HSE06 predicts that a (110)-oriented surface of tetragonal TiNi4Al5 (P4/mmm) (8.1 Å thick film) has a computed band gap of 0.00 eV.
WC predicts that a (001)-oriented surface of tetragonal MgIn8 (I4/mmm) (9.8 Å thick film) has a computed band gap of 0.00 eV.